Q: What does MACE-MPA-0 (machine-learned potential) give for tetragonal ordered In$_{2}$Sb$_{0.5}$P$_{0.5}$Bi (I-4) ((001) in-plane biaxial strain of +3%, no out-of-plane cell relaxation)?
A: The energy relative to the unstrained cell is 15.52 meV/atom and the mean in-plane stress, positive in tension is 2.201 GPa.

Task: estimate the PBEsol result for CaC2-type SrC$_{2}$ ((100) in-plane biaxial strain of +1%, no out-of-plane cell relaxation).
Answer: energy relative to the unstrained cell 1.672 meV/atom and mean in-plane stress, positive in tension 1.478 GPa

Q: What does PET-OMat-S (machine-learned potential) give for L12 CrPt$_{3}$ ((001)-plane biaxial strain: -1.5%)?
A: The energy relative to the unstrained cell is 5.873 meV/atom and the mean in-plane stress, positive in tension is -4.332 GPa.

Task: estimate the rVV10 result for Pb3Zn2Se5 (R3m) (+2% biaxial strain in the (0001) plane, other dimensions held).
Answer: energy relative to the unstrained cell 6.831 meV/atom and mean in-plane stress, positive in tension 1.832 GPa

Task: estimate the rVV10 result for 2H beta-GaSe ((10-10)-plane biaxial strain: -1%).
Answer: energy relative to the unstrained cell 1.121 meV/atom and mean in-plane stress, positive in tension -0.724 GPa

Q: What does r²SCAN give for orthorhombic ordered Cd$_{0.25}$Zn$_{0.75}$S (Amm2) ((001)-plane biaxial strain: +1.6%)?
A: The energy relative to the unstrained cell is 2.547 meV/atom and the mean in-plane stress, positive in tension is 1.199 GPa.

Task: estimate the rVV10 result for rhombohedral SnPS$_{3}$ (R-3) (-2% [11-20] uniaxial strain).
Answer: energy relative to the unstrained cell 0.227 meV/atom and uniaxial stress, positive in tension -0.155 GPa

Task: estimate the PBEsol result for monoclinic Ga$_{2}$O$_{3}$ ((001)-plane biaxial strain: -4.5%).
Answer: energy relative to the unstrained cell 40.03 meV/atom and mean in-plane stress, positive in tension -11.83 GPa